At the r2SCAN+rVV10 level, monoclinic (P21/c) ZrO2 with Mg on 6.25% of the cation sites and compensating vacancies on 3.12% of the O sites (clamped to the polar phase's (001) plane at -2% biaxial strain, in its own lowest orientation, one quasi-random Zr30Mg2O62 cell) shows an ECN of Mg of 5.8, a mean bond length of magnesium atoms of 2.093 Å, an ECN of Zr of 6.5, a mean bond length of zirconium atoms of 2.116 Å, an ECN of O of 3.4 and a mean bond length of oxygen atoms of 2.116 Å.
According to r2SCAN+rVV10, rocksalt MgO with 4 Mg replaced by Be in a supercell of 16 formula units (one quasi-random cell, (001) film clamped to the lattice of VN, space group P1) (remark: not checked against measurements) has an ECoN(Mg) of 5.8, a maximum deviation of magnesium from its ideal crystallographic position of 0.24 Å and a maximum deviation of oxygen from its ideal crystallographic position of 0.29 Å.
At the r2SCAN+rVV10 level, antipolar orthorhombic (Pbca) Hf0.5Zr0.5O2 with Mg on 3.12% of the cation sites and compensating vacancies on 1.56% of the O sites (clamped to the polar phase's (111) plane at +3% biaxial strain, in its own lowest orientation, one quasi-random Zr16Hf15MgO63 cell) shows an ECN of Mg of 5.7, a mean bond length of magnesium atoms of 2.159 Å, an ECN of Hf of 6.7, a mean bond length of hafnium atoms of 2.147 Å, an ECN of Zr of 6.6 and a mean bond length of zirconium atoms of 2.166 Å.
According to r2SCAN+rVV10, rock-salt MgO with 4 Be for Mg in 16 formula units (one quasi-random cell, (111) film clamped to the lattice of NbN, space group P1) (remark: not checked against measurements; the rock-salt cell is probably only metastable; the rock-salt cell is far from its ideal form; for one orientation of the dopants) has an ECoN(Mg) of 4.2, a maximum deviation of magnesium from its ideal crystallographic position of 0.94 Å and a maximum deviation of oxygen from its ideal crystallographic position of 1.22 Å.
According to r2SCAN+rVV10, wurtzite Al0.67Sc0.33N with Mg on 8.33% of the cation sites and Ti on 8.33% of the cation sites (stress-free, one quasi-random Al24Sc16Ti4Mg4N48 cell) has an ECN of Mg of 3.9, a mean bond length of magnesium atoms of 2.075 Å, an ECN of N of 3.7 and a mean bond length of nitrogen atoms of 1.962 Å.
At the r2SCAN+rVV10 level, rocksalt MgO with 2 Mg replaced by Be in a supercell of 16 formula units (one quasi-random cell, (111) film at -1% biaxial strain, space group P1) (remark: not checked against measurements) shows an ECoN(Mg) of 5.9, a maximum deviation of magnesium from its ideal crystallographic position of 0.11 Å and a maximum deviation of oxygen from its ideal crystallographic position of 0.19 Å.
According to r2SCAN+rVV10, HfO2 (polar orthorhombic Pca2₁) doped with Mg on 3.12% of the cation sublattice and charge-balanced by vacancies on 1.56% of O sites (clamped to the polar phase's (111) plane at -2% biaxial strain, in its own lowest orientation, one quasi-random Hf31MgO63 cell) has an ECN of Mg of 5.6, a mean bond length of magnesium atoms of 2.081 Å, an ECN of Hf of 6.7, a mean bond length of hafnium atoms of 2.115 Å, an ECN of O of 3.4 and a mean bond length of oxygen atoms of 2.113 Å.
At the r2SCAN+rVV10 level, rock-salt MgO with 4 Be for Mg in 16 formula units (one quasi-random cell, (111) film at +2% biaxial strain, space group P1) (remark: not checked against measurements; for one orientation of the dopants) shows an ECoN(Mg) of 5.7, a maximum deviation of magnesium from its ideal crystallographic position of 0.28 Å and a maximum deviation of oxygen from its ideal crystallographic position of 0.30 Å.
At the r2SCAN+rVV10 level, Mg-doped m-ZrO2 (P21/c), 3.12 cat% Mg, with 1.56% compensating O vacancies (clamped to the polar phase's (001) plane at -1% biaxial strain, in its own lowest orientation, one quasi-random Zr31MgO63 cell) shows an ECN of Mg of 5.7, a mean bond length of magnesium atoms of 2.101 Å, an ECN of Zr of 6.6, a mean bond length of zirconium atoms of 2.128 Å, an ECN of O of 3.4 and a mean bond length of oxygen atoms of 2.128 Å.
At the r2SCAN+rVV10 level, t-HfO2:Mg (P42/nmc) with 6.25% Mg on the cation sublattice and 3.12% charge-compensating V_O on the O sublattice (stress-free, one quasi-random Hf30Mg2O62 cell) (remark: the tetragonal cell is distorted, and is tetragonal only on average) shows an ECN of Mg of 5.0, a mean bond length of magnesium atoms of 2.050 Å, an ECN of Hf of 6.7, a mean bond length of hafnium atoms of 2.132 Å, an ECN of O of 3.4 and a mean bond length of oxygen atoms of 2.129 Å.
According to r2SCAN+rVV10, polar orthorhombic (Pca21) Hf0.5Zr0.5O2 with Mg on 3.12% of the cation sites, compensating vacancies on 1.56% of the O sites and uncompensated vacancies on 3.12% of the O sites (stress-free, one quasi-random Zr16Hf15MgO61 cell) has an ECN of Mg of 5.7, a mean bond length of magnesium atoms of 2.121 Å, an ECN of Hf of 6.5, a mean bond length of hafnium atoms of 2.124 Å, an ECN of Zr of 6.4 and a mean bond length of zirconium atoms of 2.141 Å.
According to r2SCAN+rVV10, Mg-doped layered hexagonal ZnO (66.7% of cation sites, layers held flat) (clamped to the wurtzite phase's (0001) plane at +1% biaxial strain, one quasi-random Mg32Zn16O48 cell) has an ECN of Mg of 4.2, a mean bond length of magnesium atoms of 1.949 Å, an ECN of Zn of 3.8, a mean bond length of zinc atoms of 1.938 Å, an ECN of O of 4.0 and a mean bond length of oxygen atoms of 1.946 Å.
At the r2SCAN+rVV10 level, polar orthorhombic (Pca21) Hf0.5Zr0.5O2 with Mg on 3.12% of the cation sites and W on 3.12% of the cation sites (stress-free, one quasi-random Hf15Zr15MgWO64 cell) shows an ECN of Mg of 6.3, a mean bond length of magnesium atoms of 2.160 Å, an ECN of Hf of 6.7, a mean bond length of hafnium atoms of 2.129 Å, an ECN of Zr of 6.7 and a mean bond length of zirconium atoms of 2.141 Å.
According to r2SCAN+rVV10, TiO2 (anatase, 12 f.u.) with 1 of the Ti sites occupied by Mg and 1 of the O sites vacant (lowest arrangement found, stress-free, space group P1) (remark: not checked against measurements) has an ECoN(Mg) of 4.9, a maximum deviation of magnesium from its ideal crystallographic position of 0.12 Å and a maximum deviation of oxygen from its ideal crystallographic position of 1.23 Å.
At the r2SCAN+rVV10 level, Mg-substituted Pbca ZrO2 (antipolar orthorhombic), Mg/(all cations) = 6.25%, compensating O vacancy site fraction = 3.12% (stress-free, one quasi-random Zr30Mg2O62 cell) shows an ECN of Mg of 5.6, a mean bond length of magnesium atoms of 2.119 Å, an ECN of Zr of 6.7, a mean bond length of zirconium atoms of 2.142 Å, an ECN of O of 3.4 and a mean bond length of oxygen atoms of 2.141 Å.
According to r2SCAN+rVV10, oxygen-deficient Mg-doped rutile TiO2 (1 Ti-site Mg and 1 O vacancy in 16 f.u.) (lowest arrangement found, stress-free, space group Cm) (remark: not checked against measurements) has an ECoN(Mg) of 5, a maximum deviation of magnesium from its ideal crystallographic position of 0.26 Å and a maximum deviation of oxygen from its ideal crystallographic position of 0.24 Å.
At the r2SCAN+rVV10 level, wurtzite Al0.75Sc0.25N co-doped with Mg (4.17% of cation sites) and Si (4.17% of cation sites) (stress-free, one quasi-random Al32Sc12Si2Mg2N48 cell) shows an ECN of Mg of 4.0, a mean bond length of magnesium atoms of 2.058 Å, an ECN of N of 3.7 and a mean bond length of nitrogen atoms of 1.924 Å.
At the r2SCAN+rVV10 level, t-HfO2:Mg (P42/nmc) with 3.12% Mg on the cation sublattice and 1.56% charge-compensating V_O on the O sublattice (stress-free, one quasi-random Hf31MgO63 cell) shows an ECN of Mg of 4.8, a mean bond length of magnesium atoms of 2.074 Å, an ECN of Hf of 6.6, a mean bond length of hafnium atoms of 2.132 Å, an ECN of O of 3.3 and a mean bond length of oxygen atoms of 2.132 Å.